crystal  case  method  remark  energy of reaction for ligand uptake [eV]
a-Al₂O₃ with 7.2 F/nm²  reaction Al(NMe2)* + F* + HNMe2(g) → Al(NMe2)2* + HF(g) at a top Al atom (originally bonded to 2 O and 2 F), 1.11 nm² cell  RPBE//r2SCAN+rVV10  not checked against measurements; a state may be metastable; one patch of a glass that a learned potential made; the surface is metastable, as it has a lower form  1.17
ZnF₂(110)  reaction Zn(C2H5)* + F* + C2H6(g) → Zn(C2H5)2* + HF(g) at a top Zn atom (originally bonded to 5 F), 1.65 nm² cell  ωB97M-V//r2SCAN+rVV10  not checked against measurements; a state may be metastable  2.99